Simulation summary

bare m-HfO2(001) surface, surface Hf atom (bonded to 5 O and H; 0.9 Å below the adsorbate-free surface's top heavy atom; one of 2 alike) beside reacted GeH4 (split into GeH3 (on O) and H (on Hf)), areal coverage of 0.95 per square nanometer by HSE06 ΔSCF on r2SCAN+rVV10 geometries (remark: its lab check passed, but had no case like this; the surface is metastable, as it has a lower form; its calibration, in a metal, may not carry over; other products may be lower; less sure for a transition metal in a compound) => Hf 4f7/2 BE (vs. E_vac of the adsorbate-free surface, one-point calibration to experiment) 22.10 eV